Computed values

| Formula | Case | Functional | Highest occupied level of the slab relative to the vacuum level before the reaction [eV] | E_LUMO − E_vac of the slab before reaction [eV] | E_HOMO − E_vac of the slab after the reaction step with any gaseous product removed [eV] | E_LUMO of the reacted slab vs. vacuum (any gas-phase product removed) [eV] |
|---|---|---|---|---|---|---|
| α-cristobalite SiO2(101) with a single-silanol density of 4.9 nm⁻² | reaction O-H* + SiMe3(NHSiMe3) + MeNH2 → O-SiMe3* + SiMe3(NH2) + MeNH2 (first ligand exchange), simulation cell of area 1.63 nm² | r2SCAN+rVV10 | -8.31 | -1.60 | -7.36 | -1.16 |